DFT results

When an In atom (bonded to 6 O; 3.33 Å from the defect) at an O vacancy holding one H (charge +1; as H on metal; the missing O was bonded to 3 Ga; nearest metals Ga at 1.6 Å, Ga at 2.1 Å, Ga at 2.7 Å, Ga at 2.8 Å and In at 3.3 Å) in melt-quenched amorphous InGaZnO₄ (quench rate 3 K/ps) is calculated with r²SCAN (remark: such values missed their lab check, which had only other elements; a learned potential made the glass; includes a lasting rearrangement of the glass), the quadrupole coupling C_Q of ¹¹⁵In is 156 MHz and the field-gradient asymmetry η is 0.88.